Ga2TeSe, two-dimensional (2D) nanosheet
functional: LAK
remark: doubtful
electron affinity: 3.30 eV

WZ AlAs (10-10), 10.4 Å film
functional: DFT (PBEsol)
electron affinity: 3.90 eV
experiment: AlAs (F-43m): electron affinity = 3.5 eV (approximate value)

trigonal CuI (P3m1), two-dimensional (2D) nanosheet, 2 layers
functional: PBE+D3(BJ)+SOC
electron affinity: 2.39 eV
experiment: CuI (F-43m): electron affinity = 3 eV

monoclinic W2MoS3Se3 (Cm), two-dimensional (2D) nanosheet, 2 layers
functional: r²SCAN+rVV10
remark: doubtful
electron affinity: 3.72 eV

trigonal In3P2As (11-20) (P3m1), 8.3 Å film
functional: PBE+D3
electron affinity: 3.87 eV

Bi2Sb4Se9, sheet
functional: rSCAN
electron affinity: 5.03 eV

3C-SiC (F-43m), (110) surface, 7.7 Å film, hydrogen-capped
functional: DFT (r2SCAN)
electron affinity: 2.84 eV

LaAgOS (P4/nmm), (100) surface, 12.3 Å film
functional: PBE+D3(BJ)
electron affinity: 2.89 eV

zinc-blende GaSb (F-43m), (110) surface, 4.4 Å film
functional: hybrid DFT (HSE06)
electron affinity: 3.61 eV
experiment: electron affinity = 4.06 eV (single crystal, (110) face, photoelectric threshold minus gap)

Mo3WSe6Te2, sheet
functional: DFT (PBE)
remark: doubtful
electron affinity: 3.66 eV

trigonal SnO2 (0001) (P3_221), 6.3 Å film
functional: DFT (PBEsol)
electron affinity: 6.37 eV
experiment: SnO2 (P42/mnm): electron affinity = 4.9 eV

monoclinic SbBr3 (C2/m), two-dimensional (2D) nanosheet, 2 layers
functional: PBE+D3(BJ)
electron affinity: 4.23 eV

3R-MoSSe (R3m), two-dimensional (2D) nanosheet, 3 layers
functional: HSE06@PBE
remark: doubtful
electron affinity: 5.07 eV

monoclinic In4AlSb5 (010) (Cm), 9.1 Å film
functional: vdW-DF-C09
electron affinity: 3.71 eV

tetragonal WO3 (P4/ncc), (100) surface, 13.1 Å film
functional: hybrid DFT (HSE06)
electron affinity: 7.41 eV
experiment: WO3 (P21/c): electron affinity = 6.4 eV

Bi4SeTe5, two-dimensional (2D) nanosheet
functional: HSE06+D3(BJ)
electron affinity: 4.38 eV

trigonal MgZn5O6 (10-10) (P31m), 14.8 Å film
functional: HSE06@PBE
electron affinity: 4.66 eV

Ruddlesden-Popper Ba2ZrO4 (001) (I4/mmm), 20.2 Å film
functional: DFT (PBEsol)
electron affinity: 0.93 eV

orthorhombic InGaAlAs3 (010) (Imm2), 8.3 Å film
functional: DFT (PBEsol)
electron affinity: 4.03 eV

trigonal InGaAl2O6 (10-10) (P-3m1), 8.2 Å film
functional: DFT (PBEsol)
electron affinity: 4.39 eV

LiGaO2 (Pna21), (100) surface, 5.4 Å film
functional: hybrid DFT (HSE06)
electron affinity: 2.08 eV

Si2N2O (Cmc21), (010) surface, 8.3 Å film
functional: HSE06@PBE
electron affinity: 2.94 eV

orthorhombic MgPbS2 (010) (Pmmn), 11.4 Å film
functional: DFT (r2SCAN)
electron affinity: 2.85 eV

β-GaAlO3 (100) (C2/m), 17.7 Å film
functional: PBE0@PBE
electron affinity: 3.08 eV